crystal; space group; system; functional; remark; result
perovskite-type SrZrO3 incorporating 1 In on the Zr sublattice and 1 H in the interstices per 8 formula units; -; minimum-energy configuration among those sampled, fully optimized, P1 symmetry, a ≤ b ≤ c in pseudocubic notation; r²SCAN+rVV10; "this method missed its lab check; the cell is polar, so this may be a frozen ferroelectric's response"; "soft-mode wavenumber along a 216 cm^-1; soft-mode wavenumber along b 216 cm^-1; soft-mode frequency along the c axis 117 cm^-1; soft-mode fraction of the ionic dielectric tensor component ε_ion,aa 0.11; proportion of the ionic dielectric response along b arising from the soft phonon 0.24; soft-mode fraction of the ionic dielectric constant along c 0.14"
gas-phase dissociative ionization e⁻ + TiCl3(NMe2) → TiCl3 + NMe2⁺ (rearranged) + 2 e⁻; -; -; B2GP-PLYP-D3(BJ)//ωB97X-D3(BJ); not checked against measurements; reaction threshold energy from thermochemistry at 0 K 9.12 eV
2H-MoTe2; P6_3/mmc; Be_Mo; r²SCAN+rVV10 with HSE06 band edges; not converged with the cell's size; "ε(0/+) − E_v 0.22 eV; E_c − ε(0/+) 0.97 eV"
oxygen interstitial near the heterointerface of an amorphous HfO2 film on amorphous In2O3; -; in a-HfO2 2.4 Å from interface 1, nearest neighbours 1 Hf + 2 O when q = +2, 2 Hf + 2 In when q = -2; HSE06; "one site in one model; the defect moves or rebonds away from this site"; "total spin magnetization in charge state 0 0.00 μ_B; shortest bond length of the O atom, to Hf, charge state 0 2.041 angstrom; atomic charge of O in the intrinsic atomic orbital basis, charge state 0 -0.79 e"
Ge(100)-(2×1) with coadsorbed SH and H (one pair per dimer, all SH along one edge of the dimer row); -; band of the antisymmetric deformation of CH3 bonded to Si (6 modes per cell) at the reacting site after the step S-H* + SiMe3(NMe2) → S-SiMe3* + HNMe2, 1.3 nm² surface cell; rev-vdW-DF2; "not checked against measurements; the product may have lower forms"; IR intensity per cell from the dynamic dipole normal to the surface 7.3 km/mol
RuSi; Pm-3m; Ta migration by the interstitial mechanism; r2SCAN; not checked against measurements; relative energy of the true interstitial configuration, referenced to the most stable configuration with the atom on a host site 2.07 eV
reaction CoCp2(g) + 2 SiHCl3(g) + H2(g) → CoSi(s) + SiCl4(g) + 2 CpH(g) + 2 HCl(g); -; -; RPBE//rev-vdW-DF2; this method missed its lab check, putting depositions too far uphill; "electronic energy change of the reaction, ΔE -0.13 eV; thermodynamic driving force as ΔG of reaction at 200 °C, each gas at 1 bar -0.63 eV; thermodynamic driving force as ΔG of reaction at 300 °C, each gas at 1 bar -0.75 eV; thermodynamic driving force as ΔG of reaction at 400 °C, each gas at 1 bar -0.87 eV"
pristine molybdenum (110) substrate; -; "surface Mo atom (bonded to H and 10 Mo, and to C of the adsorbate; level with the adsorbate-free surface's top heavy atom) beside reacted Hf(MeCp)2Me(OMe) (rearranged), adsorbed at an areal density of 0.65/nm²"; RPBE ΔSCF on r²SCAN+rVV10 geometries; "its lab check passed, but had no case like this; other products may be lower"; "Mo 3d5/2 core-level binding energy relative to E_F (calibrated against one experimental peak) 227.72 eV; Mo 3d5/2 core-level shift with respect to the substrate line -0.17 eV"
hydroxylated wurtzite ZnO(0001), with 5.6 bridging OH per nm²; -; "C atom (in C3H7O; bonded to 3 H and C; one of 2 alike) of reacted iPrOH (split into C3H7O (on Zn) and H (on O)), coverage 0.92 per nm²"; HSE06 ΔSCF on r²SCAN+rVV10 geometries; "the slab has an unscreened polarization field; the slab's own field lowers the top's lines by roughly 0.2 eV against the substrate's; other products may be lower"; C 1s binding energy (referenced to the vacuum level of the adsorbate-free surface, calibrated to one measured line) 288.19 eV
4H-SiC; P63mc; interstitial Ir, 4H polytype, charge +2, spin 1/2, about Cs symmetry, nucleus: C with 4 Si at 1.87 to 1.98 Å and 1 Ir at 2.36 Å, 2.36 Å from the atom with the most spin; HSE06; "this charge is never the stable one; sensitive to the k-mesh"; "¹³C Fermi contact term a 51.1 MHz; dipolar ¹³C hyperfine coupling constant T (A∥ = a_iso + 2T) 10.5 MHz; net spin within the atom's Voronoi cell 0.114 electrons; net s-electron spin within the atom's projector augmented-wave sphere 0.008 electrons; spin-up minus spin-down p occupation in the atom's PAW sphere 0.052 electrons"
a-InZnO (In:Zn = 1:2); -; "O atom (bonded to 1 In and 3 Zn; 3.58 Å from the defect) at interstitial H (charge -1; as a hydroxyl; nearest metals Zn at 2.5 Å, Zn at 2.7 Å, In at 2.8 Å, Zn at 2.8 Å and In at 3.1 Å)"; HSE06 on r²SCAN geometries; "such values missed their lab check; a learned potential made the glass; it may ionize in a larger cell; metals trap two of the electrons, and in HSE06 such forms are almost never as stable as charge +1; includes a lasting rearrangement of the glass"; ¹⁷O quadrupole coupling constant (C_Q) 0.96 MHz
interstitial O near the interface of amorphous ZrO2 on amorphous Al2O3; -; 2.6 Å into the amorphous Al2O3 from interface 2, bonded to 2 Al + 1 O at charge +2, bonded to 3 Al at charge -2; HSE06; "one site in one model; the defect moves or rebonds away from this site; its depth differs with its charge; this method missed its lab check"; effective correlation energy U for defect charge q = 0 1.33 eV
rock-salt PbSe; Fm-3m; In on Pb's site; DD-RSH-CAM; "spin-orbit coupling matters here, and is left out; a charge may not be stable; this method missed its lab check"; "ε(−/+) − E_v 0.46 eV; E_c − ε(−/+) 0.08 eV"
ordered In0.25Al0.75P; P-43m; Ir_In, ordered alloy, under the most favorable growth conditions for the defect, Δμ_Ir = -1.21 eV and Δμ_In = -0.12 eV relative to the elemental phases; r²SCAN with HSE06 band edges; "an unsure finite-size correction; not checked against measurements"; defect formation energy ΔH_D,q (q = -3, E_F = E_V) 10.06 eV
beta-Ga2O3; -; Rh_Ga, at the Ga site with 6 O neighbors (average distance 2.00 Å), spin moment 2 μB in the +2 charge state and 1 μB in the +1 charge state; HISS; "the host also self-traps holes; such values missed their lab check"; E_opt (vertical), hole photoionization to the valence band from charge +2 1.34 eV
GaAs; -; nearest-neighbor H_i–N_As pair, μ_tot(q = 0) = 1 μB, μ_tot(q = -1) = 0 μB, q = -1 in a metastable atomic configuration; HSE06 + one-dimensional multiphonon theory; such values missed their lab check badly, and real capture can be far faster; "electron capture cross-section σ_n at 300 K via direct multiphonon emission, defect charge q = 0 before capture 1.9e-15 cm²; electron capture cross-section σ_n at 150 K via direct multiphonon emission, defect charge q = 0 before capture 2.7e-16 cm²; electron capture cross-section σ_n at 450 K via direct multiphonon emission, defect charge q = 0 before capture 3.3e-15 cm²; electron capture coefficient C_n at 300 K by direct multiphonon capture, initial charge state 0 9.2e-08 cm³/s; activation energy of the electron capture cross-section near 300 K, charge state 0 0.05 eV"